Simulation summary

formula; symmetry; method; result
Rb2MgBr4; I4/mmm, tetragonal; r²SCAN+rVV10; "distance between the nearest magnesium and bromine atoms 2.63 angstrom; distance between the nearest rubidium and bromine atoms 3.37 angstrom"
Cs3(NH3)4H3; I-43d, cubic; r2SCAN; "average Cs Bader charge 0.83 e; average N Bader charge -1.24 e; average H Bader charge 0.16 e"
MgRhPdSb; F-43m; r2SCAN; "average atomic basin volume of magnesium from Bader analysis 5.4 Å³; average atomic basin volume of rhodium from Bader analysis 20.7 Å³; average atomic basin volume of palladium from Bader analysis 19.4 Å³; average atomic basin volume of antimony from Bader analysis 19.8 Å³"
SrMg2PtGe; I4mm; r2SCAN; "L* 78; a* -1; b* value -2; CIE 1976 a,b chroma 2"
AcCl3; P63/m, hexagonal; HSE06; computed band gap E_g 6.37 eV
SrRhIrGe2; I-4m2, tetragonal; r2SCAN; cell volume per atom 19.1 Å³/atom
CuIrS2; P1, triclinic; r2SCAN; "copper 3d occupation number per atom 9.7; centroid of the occupied Cu 3d PDOS (E_VBM = 0) -2.50 eV; iridium 5d occupation number per atom 7.6; centroid of the occupied Ir 5d PDOS (E_VBM = 0) -3.23 eV; sulfur 3p occupation number per atom 4.5; centroid of the occupied S 3p PDOS (E_VBM = 0) -4.95 eV"
CH3ClN4O4; P21/c, monoclinic; r²SCAN+rVV10; CBM effective mass 23.00 m0
C12H20Ca2CuN6O22; P-1; r²SCAN+U+rVV10; total magnetic moment per atom 0.02 Bohr magnetons per atom
PdSeF6; R-3, rhombohedral; r2SCAN; "distance between the nearest selenium and fluorine atoms 1.94 angstrom; distance between the nearest palladium and fluorine atoms 2.17 angstrom"
HfNbCAs; P63mc, hexagonal; r2SCAN; "elastic stiffness constant C11 337 GPa; elastic stiffness constant C12 106 GPa; elastic stiffness constant C13 136 GPa; elastic stiffness constant C33 369 GPa; elastic stiffness constant C44 174 GPa"
NbCo3Ga2; P4/mmm, tetragonal; r2SCAN; mean imaginary part of the interband dielectric function from 800 to 2500 nm 34
ScRhO3; P21/c, monoclinic; r²SCAN shifted to the HSE06 gap; "energy at which direct absorption first reaches 1 per micrometre 3.22 eV; computed absorption onset energy minus bandgap 0.24 eV; energy at which direct absorption first reaches 10 per micrometre 3.51 eV; α_direct at λ = 589 nm 0.00 per μm; ideal PCE at 0.5 μm absorber thickness (direct transitions only) 2.8 %"
Y3TaO7; P1; r²SCAN shifted to the HSE06 gap; "589 nm refractive index for polarization 17° off the c-axis 1.97; principal refractive index at 589 nm (45° from b) 2.03; refractive index at 589 nm for light polarized at 10° to a 2.04"
normal spinel MgGa2O4; -; GW (G0W0@r²SCAN); computed band gap E_g 6.00 eV
Co4Ni; Immm, orthorhombic; r2SCAN; "interband imaginary permittivity ε″ at 3 eV 18; interband imaginary permittivity ε″ at 5 eV 3.9"
Sr2Pb2SmCu3O8; P4/mmm, tetragonal; r2SCAN; ΔE to next VB (same spin) 0.00 eV
Ca2FeIr3Ga4; P-4m2, tetragonal; r²SCAN + SOC; "μ_orb of Fe (spins ∥ c) 0.093 μB; orbital magnetic moment of iron with spins along the a axis 0.083 μB"
Rb2PbSnCl6; P21/c, monoclinic; r²SCAN+rVV10; "effective mass of holes at 2° to the ab-plane normal 0.30 m0; m_h* (2° from a) 0.34 m0; hole eff. mass (b direction) 0.35 m0"
LaCo2Ge2; I4/mmm, tetragonal; r2SCAN; D(E_F) 0.64 per eV per atom
La2ScRh3As4; P-4m2, tetragonal; r2SCAN; computed band gap E_g 0.00 eV
TaTe2; R-3m, rhombohedral; r²SCAN+rVV10; "interband imaginary permittivity ε″ at 3 eV 6.0; interband imaginary permittivity ε″ at 5 eV 11"
Ba4Sb2F; I4/mmm; r²SCAN+rVV10; "reflectance (λ = 450 nm) 35 %; reflectance (λ = 550 nm) 37 %; reflectance (λ = 633 nm) 29 %; reflectance (λ = 650 nm) 27 %"
Na14Mg2S9; P-3; HSE06; "computed minimum direct band gap 3.61 eV; computed band-gap energy (incl. SOC) 3.57 eV"